Calculated properties

## Be4SeF6 in F-43m
r2SCAN+rVV10 results
density: 2.19 g/cm³
energy above competing phases: 118 meV/atom
cohesive energy: 5.08 eV/atom

## ZnPt(CN)2 in Cmc21, no. 36
r2SCAN meta-GGA results
density: 5.35 g/cm³
energy above competing phases: 294 meV/atom
cohesive energy: 5.25 eV/atom

## LaMnSi2 in Cmcm, no. 63
r2SCAN meta-GGA results
density: 5.29 g/cm³
energy above competing phases: -2 meV/atom
cohesive energy: 4.78 eV/atom
states at Fermi level: 0.38 per eV per atom

## RuAl2 in P6422
GGA-PBE results
density: 6.10 g/cm³
energy above competing phases: 17 meV/atom
cohesive energy: 5.22 eV/atom
measured: RuAl2 (Fddd): density = 6.206 g/cm³ (X-ray)

## U2AsSe in C2/c, no. 15
r2SCAN+rVV10 results
density: 10.48 g/cm³
energy above competing phases: 0 meV/atom
cohesive energy: 5.74 eV/atom
states at Fermi level: 0.67 per eV per atom

## CaAlPO in P4/nmm
r2SCAN meta-GGA results
density: 2.27 g/cm³
energy above competing phases: 602 meV/atom
cohesive energy: 4.50 eV/atom
states at Fermi level: 0.27 per eV per atom

## zircon GdVO4
r2SCAN meta-GGA results
density: 5.48 g/cm³
energy above competing phases: -220 meV/atom
cohesive energy: 6.59 eV/atom
measured: density = 5.48 g/cm³ (zircon, single crystal)

## Co5H in C2/c, no. 15
r2SCAN meta-GGA results
density: 8.92 g/cm³
cohesive energy: 4.28 eV/atom
states at Fermi level: 0.62 per eV per atom

## Li9Ge2 in C2/m, no. 12
GGA-PBEsol results
density: 2.04 g/cm³
states at Fermi level: 0.29 per eV per atom

## Pd2PtCu in Cmmm, no. 65
r2SCAN meta-GGA results
density: 13.73 g/cm³
energy above competing phases: -12 meV/atom
cohesive energy: 4.54 eV/atom
states at Fermi level: 0.94 per eV per atom

## Sr3Bi2 in P-3m1
r2SCAN+rVV10 results
density: 5.65 g/cm³
cohesive energy: 3.28 eV/atom

## CsK2Sb in Fm-3m, no. 225
GGA-PBE results
density: 3.30 g/cm³
energy above competing phases: 5 meV/atom
cohesive energy: 1.69 eV/atom

## FeIrF6 in R-3, no. 148
r2SCAN meta-GGA results
density: 6.08 g/cm³
energy above competing phases: 5 meV/atom
cohesive energy: 4.21 eV/atom

## Rb2PaTaSe6 in P63/mmc, no. 194
r2SCAN+rVV10 results
density: 5.56 g/cm³
energy above competing phases: 38 meV/atom
cohesive energy: 4.60 eV/atom
states at Fermi level: 0.22 per eV per atom

## CeNH in F-43m, no. 216
GGA-PBEsol results
density: 6.62 g/cm³

## KAsO3 in R-3, no. 148
r2SCAN meta-GGA results
density: 2.80 g/cm³
cohesive energy: 4.10 eV/atom